Simulation summary

At the r²SCAN on r²SCAN+rVV10 geometries level, a surface Ti atom (bonded to 7 Si, and to O of the adsorbate; level with the adsorbate-free surface's top heavy atom; one of 2 alike) beside intact adsorbed Mo(CO)6 on clean C54 TiSi2(001) surface (surface coverage 0.64 nm⁻²) (remark: the thin slab distorts; the surface is metastable, as it has a lower form; at best metastable, as a reacted form is lower) shows a net Bader charge of the titanium atom in the ground state of 1.33 e, a Bader charge of Ti with the core hole (hole charge included) of 0.93 e and a spread of initial-state Ti 2p3/2 binding-energy shifts over like sites (maximum minus minimum) of 0.08 eV.
According to PBE0-D3(BJ)//ωB97X-D3(BJ), the gas-phase protolysis Mo(CH2CHCH2)Cp(CO)2 + H2O2 → Mo(OOH)Cp(CO)2 + CH3CHCH2 (remark: the same calculation in ωB97M-V missed its lab check on activation energies; part of the path wasn't followed, so the barrier may be higher) has an enthalpy of activation at 298 K (singlet pathway, from separated reactants) of 84.9 kJ/mol.
At the r²SCAN+rVV10 level, the reaction Cu(acac)* → Cu vacancy + Cu(acac)(g) at a top Cu atom (originally bonded to 3 Cl) on (110) facet of CuCl (cell area 1.60 nm²) (remark: not checked against measurements; the whole slab distorted, so it may not be the real surface) shows an energy required for desorption of the etch product of 2.47 eV.
At the r²SCAN molecular dynamics level, the recoil ejection of HfBr from the surface of reconstructed bare monoclinic HfO2(001) with 0.9 nm⁻² of O sites then each taken by 2 Br (kick along the outward normal to the group HfBr as a whole with ligands that it shared with its neighbours, which has 4 Hf-O and 1 Hf-Br bonds to the surface and whose Hf lies 1.93 Å below the highest atom, 1.06 nm² cell at 0 K) (remark: not checked against measurements; may be off, as the trajectory didn't conserve energy well; it passes close to another atom; a weaker kick sends it skimming sideways, and might free it in the end; the threshold for a recoil of one of its atoms alone could be quite different) shows an Eth for ejection of Hf as HfBrO2 of 21.4 eV.
At the r²SCAN+rVV10 level, a C atom (in a molecule with no bond to the surface; bonded to 3 H and O) of intact adsorbed SiMe3(OMe) on Si(100)-(2×1), with one OH and one H on each dimer, and every OH on the same side of the row (coverage 0.85 per nm²) (remark: the surface is metastable, as it has a lower form) shows a bond length d(C-H) of 1.09 Å, a bond length d(C-O) of 1.43 Å and a perpendicular height above the outermost heavy atom of the adsorbate-free substrate of 2.2 Å.
According to HSE06 hybrid DFT, the point defect Mo_Sn in rutile tin(IV) oxide (charge 0, spin 1, about C2h symmetry, nucleus: Sn with 6 O at 2.06 to 2.09 Å, 3.72 Å from the atom with the most spin, mean of 4 alike) (remark: the isotropic part lacks core polarization) has a ¹¹⁹Sn isotropic hyperfine parameter of -102 MHz and an anisotropic ¹¹⁹Sn hyperfine coupling constant b (A∥ = a + 2b) of -3.51 MHz.
At the r2SCAN meta-GGA level, Sb on Zn's site in wurtzite ZnO in P63mc (net spin 0 μB at charge +3 and 1 μB at charge +2, in a metastable form at charge +3) (remark: one charge is never the lowest (negative U); this method missed its lab check) shows a (3+/2+) thermodynamic transition level above the valence band edge of 0.24 eV and a (3+/2+) thermodynamic transition level below the conduction band edge of 1.02 eV.
According to RPBE//rev-vdW-DF2, the reaction 2 MoO2F2(g) + 3/2 CH3CH2I(g) → Mo(s) + MoOF4(g) + 3 CO(g) + 3 H2(g) + 3/2 HI(g) (remark: this method missed its lab check, putting depositions too far uphill) has a ZPE-uncorrected reaction energy (electronic energies only) of 6.13 eV, a reaction Gibbs energy at 200 °C with all gaseous species at partial pressures of 1 bar of 2.22 eV, a reaction Gibbs energy at 300 °C with all gaseous species at partial pressures of 1 bar of 1.58 eV and a reaction Gibbs energy at 400 °C with all gaseous species at partial pressures of 1 bar of 0.93 eV.
At the DFT-LDA level, Al-doped rocksalt ZnO with Al on 8.33% of cation sites and charge-compensating cation vacancies on 4.17% (zero stress, one Zn42Al4O48 special quasirandom structure (SQS)) (remark: the same calculation in r2SCAN+rVV10 missed its lab check) shows a total energy relative to the wurtzite structure of 142.9 meV per formula unit.
According to r2SCAN meta-GGA, Pd on Mg's site in MgAl2O4 spinel in Fd-3m has a distance between Pd and its nearest neighbor O in the -1 charge state of 2.03 Å, a Pd off-site displacement, q = -1 of 0.32 Å, a distance between Pd and its nearest neighbor O in the -2 charge state of 1.94 Å and a Pd off-site displacement, q = -2 of 0.77 Å.
According to HISS, the nitrogen–oxygen-vacancy complex in the vicinity of the Ge(001)–Al2O3 interface (0.4 Å from the upper (001) face of Ge, interface 1, into amorphous Al2O3) (remark: one site in one model; not checked against measurements) has a ΔE_pass (molecular N2 reference, EF at Ge midgap, negative if exothermic) of -0.08 eV and an energy of the passivation reaction consuming NH3 and liberating 3/2 H2, for a Fermi level in the middle of the Ge gap (negative values exothermic) of 1.14 eV.
According to LC-ωPBE-D3(BJ)/SMD//B3LYP-D4, the aqueous In(OH)2(H2O)-PH2 + HF reaction (In–P cleavage, InP cluster model) (4 additional explicit waters, etchant concentration 1 mol/L, via initial coordination of the entering group to the metal) (remark: this method missed its lab check; the change with temperature is unreliable; the metal has fewer neighbors than in many solids, so may react far more easily than its film; the metal may hold too few waters; ωB97M-V's barriers on metals are below measured ones) has a log10 of the Eyring rate constant per bond (s⁻¹) at 80 °C and 1 M etchant of 3.1.
According to LAK on r²SCAN geometries, an In atom (neighbours O at 2.09, 2.19, 2.26 and 2.30 Å; nearest metal Zn at 2.90 Å; 1.79 Å from the defect) with the most spin in its sphere at an O vacancy with one H 2.4 Å away (charge 0; as H on metal; the missing O was bonded to 2 In and 2 Zn; the metals nearest to the vacant site are In at 1.8 Å, In at 2.0 Å, In at 2.5 Å, Zn at 2.5 Å and Zn at 2.8 Å) in amorphous phase of In-Ga-Zn-O with 5:1:6 cation stoichiometry (remark: not checked against measurements; a learned potential made the glass; it may ionize in a larger cell; the isotropic part lacks core polarization; this form is never the stable one in HSE06) has a ¹¹⁵In isotropic hyperfine coupling constant of 2630 MHz, a smallest-magnitude principal value of the ¹¹⁵In hyperfine tensor of 2557 MHz, an intermediate-magnitude principal value of the ¹¹⁵In hyperfine tensor of 2564 MHz and a ¹¹⁵In hyperfine coupling tensor principal component (largest in magnitude) of 2770 MHz.
At the r2SCAN meta-GGA level, Si_N–Ge_Si in β-trisilicon tetranitride (charge +2, Cs symmetry, local vibrational mode: the highest of 3, mainly a stretch of N-Si) (remark: may lie within the host's longitudinal optical band) shows a fraction of the mode's kinetic energy on one N atom 1.67 Å from the defect Si atom of 0.66 and a KE(defect Si)/KE(mode) of 0.12.
According to r²SCAN-D4/SMD//B3LYP-D4, the aqueous-phase hydrolysis of the Si-Ge linkage by water in the Si(GeH3)(OH)2-GeH3 cluster representing SiGe (+6 explicit H2O, pure H2O, associative) (remark: this method missed its lab check; ωB97M-V's barriers for Ge and SiGe are far above those from measured etch rates) has a Gibbs free energy barrier at 25 °C (largest rise from the reactants or any preceding minimum) of 57.0 kJ/mol and a log10(k_Eyring/s⁻¹) per bond at 25 °C in pure water of 2.8.
According to rev-vdW-DF2//r²SCAN+rVV10, the etch step O3(g) → O (on 1 S) + O2 (near the surface, with no covalent bond to it) (O3 breaking its O-O bond) on WS2 (monolayer) (cell area 1.39 nm²) (remark: not checked against measurements) has an adsorption energy before reaction (negative if bound) of -0.25 eV.
At the HSE06 hybrid DFT level, S-substitutional Si in freestanding ML 1T-ZrS2 (remark: a further charge may be stable; a charge is only barely stable) shows a thermodynamically stable charge state with the Fermi level at mid-gap of 2 e, an upper limit of the stable charge-state range of 2 e and a most negative thermodynamically stable charge of -2 e.
At the HSE06 hybrid DFT level, Hf_Ge–F_O in α-quartz germanium(IV) oxide in P3_121 (charge 0, spin 1/2, about C1 symmetry, nucleus: O with 2 Ge at 1.74 to 1.77 Å, 1.77 Å from the atom with the most spin, the lower in isotropic coupling's size of 2 such) (remark: this charge is never the stable one) shows an isotropic part of the ¹⁷O hyperfine tensor of -61.9 MHz, an anisotropic ¹⁷O hyperfine coupling constant b (A∥ = a + 2b) of -10.7 MHz, an oxygen-17 quadrupole coupling constant (QCC) of -7.77 MHz, an EFG asymmetry (Vxx − Vyy)/Vzz of 0.43, a ∫(ρ↑ − ρ↓) dV over the atom's Voronoi cell of 0.064 electrons and a s-projected spin magnetization within the atom's PAW sphere of 0.007 electrons.
According to r2SCAN meta-GGA, the point defect Pd_Mg in orthorhombic MgO2Zn in Pmc2_1 (alloy with an ordered atomic arrangement) (remark: the spin is unsure) has an unpaired electron number in the q = +2 state of 2, an unpaired electron number in the q = +1 state of 3, an unpaired electron number in the q = 0 state of 2, an unpaired electron number in the q = -1 state of 1, a local magnetic moment on the Pd atom in charge state +2, within its PAW sphere of 0.91 Bohr magnetons and a local magnetic moment on the Pd atom in charge state +1, within its PAW sphere of 1.57 Bohr magnetons.
According to r²SCAN+rVV10, an unsupported 8-cation-layer Hf0.5Zr0.5O2 (112) slab cleaved from the tetragonal P42/nmc phase (indices defined for lattice constants 3.6, 3.6, 5.2 Å, hafnium and zirconium occupying alternate planes, double-sided adsorption with 1 HCl per side in a 37 Å² cell) (remark: not checked against measurements; it may have no barrier to the lower form; sensitive to the arrangement of H; only metastable) has a d_7,8 (cation layers numbered from the higher-E_vac surface) of 1.684 Å.
According to r2SCAN meta-GGA, an O atom (bonded to 1 In and 3 Zn; 3.03 Å from the defect) at an O vacancy with one H 3.2 Å away (charge -1; as H on metal; the missing O was bonded to 4 Zn; the metals nearest to the vacant site are Zn at 1.5 Å, Zn at 1.6 Å, Zn at 2.0 Å, Zn at 2.7 Å and Zn at 3.2 Å) in amorphous indium zinc oxide with an atomic In:Zn ratio of 1:3 (remark: not checked against measurements; a learned potential made the glass; it may ionize in a larger cell; metals trap two of the electrons, and in HSE06 such forms are almost never as stable as charge +1; without the cell's charged background, about 0.2 eV higher per unit of positive charge; with the core hole its sign may differ) has an initial-state O 1s core-level shift (CLS) from the mean O binding energy in the defect-free film of 0.30 eV and a ΔEB(O 1s, initial state) with respect to the same site in the defect-free cell of -0.14 eV.
According to r²SCAN ΔSCF on r²SCAN+rVV10 geometries, a surface Ti atom (bonded to 5 N, and to Br of the adsorbate; level with the adsorbate-free surface's top heavy atom; one of 4 alike) beside intact adsorbed SiBr4 on bare TiN(100) (coverage 0.86 per nm²) (remark: its lab check passed, but had no case like this; partly dissociated, with a bond stretched by over 18%; at best metastable, as a reacted form is lower) has a Ti 2p3/2 CLS relative to the substrate component of 0.20 eV, an initial-state part of BE(Ti 2p3/2) − BE(substrate Ti 2p3/2) of 0.28 eV and a final-state relaxation term in BE(Ti 2p3/2) − BE(substrate Ti 2p3/2) of -0.08 eV.
At the ωB97M-V/SMD//B3LYP-D4 level, the Si-N cleavage reaction in the SiN_x wet etch by aqueous HF (model cluster SiF3-N(SiH3)2) (associative attack at 1 molar etchant, with 4 more water molecules included explicitly) (remark: this method missed its lab check) shows a Gibbs energy change ΔG for forming the prereaction complex from the separated reactants at 25 °C of 33.9 kJ/mol, a ΔG(INT1, adduct) at 25 °C relative to separated reactants of -8.0 kJ/mol, a TS2 free energy referenced to the free reactants (H-transfer step, T = 25 °C) of 18.4 kJ/mol, a ΔG(IM2) relative to isolated reactants (adduct, T = 25 °C) of 6.1 kJ/mol, a Gibbs free energy of TS3 (Si-O bond formation) relative to the separated reactants at 25 °C of 16.6 kJ/mol and a Gibbs energy ΔG at 25 °C of the third intermediate (an adduct) referenced to infinitely separated reactants of -32.9 kJ/mol.
At the HSE06 hybrid DFT level, the point defect Co_Al in wurtzite aluminium nitride (charge 0, spin 2, about Cs symmetry, nucleus: Al with 4 N at 1.88 to 1.90 Å, 3.12 Å from the atom with the most spin, mean of 2 alike) shows a ²⁷Al nuclear quadrupole coupling constant (NQCC) of 1.44 MHz, an EFG asymmetry (Vxx − Vyy)/Vzz of 0.66, a ∫(ρ↑ − ρ↓) dV over the atom's Voronoi cell of 0.008 electrons, a s-projected spin magnetization within the atom's PAW sphere of 0.001 electrons, a p-orbital spin population in the atom's PAW sphere of 0.002 electrons and a d-projected spin magnetization within the atom's PAW sphere of 0.003 electrons.
At the HSE06 ΔSCF level, an O atom (bonded to 3 Hf at 2.10 to 2.19 Å; 2.4 Å from the defect's centre; 2.0 Å into the amorphous HfO2 from the interface) at an O vacancy (charge +2; 3.3 Å into the amorphous HfO2 from the interface) in a stack of all-amorphous HfO2-on-InGaZnO4 stack (remark: atoms' shifts narrowly missed their lab check; one small model of the interface) shows an O 1s binding energy shift with respect to the same atom without the defect of 0.62 eV.
According to DFT-LDA, tetragonal P42/nmc HfO2 with Lu substituting 6.25% of the cation sites and charge-compensating vacancies on 1.56% of the O sites (epitaxially strained to the (111) plane of the polar phase at 0% biaxial strain, in its own lowest-energy orientation, single Hf30Lu2O63 SQS) (remark: the same calculation in r2SCAN+rVV10 missed its lab check) has a ΔE vs. polar Pca21 film of 34.9 meV per formula unit.
At the rev-vdW-DF2 level, subsurface O_i below the stepped Ir(211) surface (1.4 O atoms/nm², lowest-energy site 2.15–4.3 Å below the surface) (remark: this method missed its lab check on pure metals) shows an absorption energy (O referenced to gas-phase H2O − H2, negative = exothermic) of 4.42 eV and an energy relative to the O adatom of 4.65 eV.
According to r²SCAN+rVV10, the Si-graphene system (single atom, defect-free sheet, no substrate) (at the maximum of the minimum-energy path through the sheet) (remark: bonds of the sheet break open) has a distance from the midplane of the sheet of 1.28 Å, a net Bader charge of silicon of 1.95 e, a local magnetic moment of Si (PAW sphere) of 0.18 Bohr magnetons, a minimum guest-to-sheet silicon–carbon distance r_min of 1.82 Å, a largest sheet-atom displacement of 1.89 Å and a distortion energy of the sheet of 12.91 eV.
At the DFT (PBEsol) level, the band of the umbrella of CH3 bonded to Si (3 modes per cell) at the reacting site before the step O-SiMe3* + WF6 → O-WF5* + SiMe3F (earlier: SiMe3(NMe2) binds at O-H and loses NMe2 as HNMe2) on hydroxylated (101) face of α-cristobalite SiO2 with 4.9 OH nm⁻² present as single silanols (simulation cell of 1.6 nm²) (remark: not checked against measurements; rough, from few k-points) shows a total in-plane IR intensity per cell (both components added) of 100 km/mol.
At the ωB97M-V//ωB97X-D3(BJ) level, gaseous Pd(OH)(Me-amd) (name: (N,N'-dimethylacetamidinato)(hydroxo)palladium) shows a nitrogen 2p content of the orbital vacated by vertical electron removal of 69 %, a palladium 4d content of the orbital vacated by vertical electron removal of 16 %, a hydrogen 1s content of the orbital vacated by vertical electron removal of 8 % and a root-mean-square (RMS) radius of the orbital from which the electron is removed in vertical ionization of 1.8 Å.
At the HSE06 on r²SCAN geometries level, an O atom (bonded to 3 In and 1 Zn; 2.77 Å from the defect) at an O vacancy (charge +2; the missing O was bonded to 2 In and 1 Zn; nearest metals In at 2.2 Å, In at 2.3 Å, Zn at 2.5 Å, Zn at 2.9 Å and Ga at 3.5 Å) in amorphous phase of In-Ga-Zn-O with 2:1:2 cation stoichiometry (remark: such values missed their lab check; a learned potential made the glass) shows a C_Q (e²qQ/h) of ¹⁷O of -2.80 MHz.
According to optB86b-vdW on r²SCAN geometries, the point defect Rh_Ti in tetragonal TiAl3 (titanium trialuminide) in I4/mmm (element-rich limits at μi = μi(pure element) or where a vacancy formation energy reaches zero, other compounds neglected) (remark: not checked against measurements) has a defect formation energy of dissolved Rh, Ti-rich chemical potentials, bulk Rh reference of -0.09 eV and a defect formation energy of dissolved Rh, Al-rich chemical potentials, bulk Rh reference of -1.70 eV.